DFT results

| crystal | symmetry | case | method | remark | result |
|---|---|---|---|---|---|
| InAl2P2Sb | #119 | - | DFT (r2SCAN) | - | hole effective mass (harmonic mean over directions) 0.243 m0 |
| SrPd6Sb4 | P-6m2 | K substituting for Sr, 1 in 6 | DFT (r2SCAN) | - | density of states N(E) averaged over approximately EF ± 0.4 eV 0.421 states/eV per atom |
| Ti4H3F5 | #215 | - | DFT (LDA) | - | mean atomic volume 9.2 Å³ per atom |
| Cd2SnSiP4 | #82 | - | DFT (LDA) | doubtful: it includes the strain energy of another functional's geometry | formation enthalpy -0.12 eV atom⁻¹ |
| Sn2PtSe6 (tin platinum selenide) | #12 | bismuth replacing selenium (next to 1 Pt and 2 Sn), 1 out of 18 | rVV10 | doubtful: it relaxed to a cell whose proportions differ from the given one's by over 8% | ΔE_sub 0.90 eV |
| CaPd2Ag4 intermetallic | #139 | neutral antisite palladium on the silver sublattice, pure-element reservoirs, 28-atom supercell | r2SCAN+D3(BJ)+SOC | doubtful: it includes the strain energy of another functional's geometry | defect formation enthalpy ΔHf -0.27 eV |
| Nb6FeSn | Pm-3 | Zn substituting for Fe, 1 in 4 | DFT-PBEsol | - | density of states N(E) averaged over approximately EF ± 0.4 eV 1.018 states/eV per atom; spin polarization near the Fermi level 10.28 %; total spin magnetic moment of the cell 1.491 μ_B; maximum local spin moment 0.971 μ_B |
| Hf5S8 (hafnium sulfide) | #166 | bromine replacing sulfur (3-fold site), 1 out of 16 | MACE-MPA-0 (machine-learned potential) | - | ΔE_sub 0.57 eV |